crystal & symmetry & method & result & experimental value \\
\hline
CaPb2WO6 & C2/m & HSE06 & mean Ca–neighbor distance (5 nearest neighbors) 2.335 Å; mean Pb–neighbor distance (5 nearest neighbors) 2.558 Å & - \\
Al & Cmcm & r²SCAN & density ρ 2.597 g cm⁻³; mean nearest-neighbour (NN) spacing 2.744 Å; unit cell dimension a 2.811 Å; lattice constant b 8.577 Å; c lattice constant 2.863 Å; Al-site bond length averaged over the 8 nearest neighbours 2.787 Å & Al (phase not stated): density = 2.7 g/cm³ (4.2 K, 99.7% purity) \\